DFT results

According to r²SCAN, tetragonal SrCuAgAs2 in P4/nmm has a position of the reflectivity dip of 620 nm and a dip reflectivity R_dip of 24 %.
At the r²SCAN level, CuAu6Zn in P4/mmm shows an absorption cross section per particle volume (C_abs/V) for a small sphere immersed in water, 400 to 700 nm of 28 μm²/μm³ and an absorption cross section per particle volume (C_abs/V) for a small sphere immersed in water, 700 to 1350 nm of 1.4 μm²/μm³.